Computed values

CrNbN2 (Pmm2, #25), uniaxially strained by +2.4% along [001]
functional: DFT-PBEsol
calculated band gap Eg: 0.00 eV

ordered Sr0.5Ca0.5HfO3 (Imm2, #44)
functional: DFT-PBEsol
calculated band gap Eg: 4.07 eV